Simulation summary

| Compound | Space group | Theory | AFQMC correction to the cohesive energy [eV/atom] |
|---|---|---|---|
| BeCN₂ | Pbcm | AFQMC on cohesion (against r2SCAN) | -0.10 |
| zinc-blende copper(I) bromide | - | AFQMC on cohesion (against r2SCAN) | 0.05 |
| TlAgF₆ | P1̄ | AFQMC on cohesion (against r2SCAN) | -0.18 |
| CaCN2 | I4/mcm | AFQMC on cohesion (against r2SCAN) | -0.11 |